Computed values

HI(ads) on a-SiO₂, OH site density 4.1 /nm², coverage 0.69 per nm², intact; r²SCAN+rVV10 (remark: one small patch, and a learned potential made the glass; the surface is metastable, as it has a lower form); deformation energy of the surface: 0.02 eV; molecular deformation energy on adsorption: 0.01 eV; interaction energy of the deformed adsorbate and surface: -0.46 eV; non-local dispersion part of the adsorption energy: -0.16 eV; change in zero-point energy upon adsorption: 0.04 eV; largest harmonic wavenumber of the adsorbed species: 2075 cm⁻¹
gaseous BCl2SiH3; ωB97X-D3(BJ); permanent dipole moment: 0.51 D
the gas-phase dissociation BH(NH3)⁺ → BH⁺ + NH3; ωB97M-V//ωB97X-D3(BJ) (remark: not checked against measurements); 0 K dissociation energy: 4.17 eV
an adlayer of CO on Ni/Si-terminated NiSi(111), 1.16 nm² cell; rev-vdW-DF2; work function Φ at 6.9 nm⁻²: 5.55 eV; q_Bader per adsorbate (average, 6.9 nm⁻²): -0.87 e; work function Φ at 8.6 nm⁻²: 5.61 eV; q_Bader per adsorbate (average, 8.6 nm⁻²): -0.75 e; work function Φ at 10.4 nm⁻²: 5.92 eV; q_Bader per adsorbate (average, 10.4 nm⁻²): -0.51 e
the gas-phase dissociative electron attachment e⁻ + InCl2(NiPr2) → InCl2 + NiPr2⁻; r²SCAN-D4//ωB97X-D3(BJ) (remark: not checked against measurements); E_th (thermochemical, 0 K): 1.48 eV
a-GaZnO (Ga:Zn = 1:1), Zn atom (bonded to 4 O; 3.67 Å from the defect) at an O vacancy holding two H (charge 0; as two H on metals; the missing O was bonded to 2 Ga and 1 Zn; nearest metals Ga at 1.8 Å, Zn at 1.9 Å, Ga at 2.2 Å, Zn at 3.2 Å and Ga at 3.2 Å); DFT-r2SCAN (remark: such values missed their lab check; a learned potential made the glass); ⁶⁷Zn quadrupole coupling constant (C_Q): 9.3 MHz; η (EFG): 0.38
amorphous indium gallium zinc oxide (In:Ga:Zn = 3:2:1 in atomic ratio) with interstitial hydrogen, mean over sites; DFT-r2SCAN (remark: a learned potential made the glass; probably too shallow; leaves out levels buried in the valence band, so may be too shallow); E_KS(H, occupied) − E_C at charge state -1: -1.05 eV
S substituting for Cu at the (101)[010] symmetric tilt grain boundary in θ-CuAl2, one solute atom per 0.92 nm²; DFT-PBEsol (remark: not checked against measurements; a lower structure of the clean boundary exists; the solute relaxes over 1 Å off that site); solute segregation energy to the energetically preferred site from a substitutional site in bulk CuAl₂ (negative if bound): -0.61 eV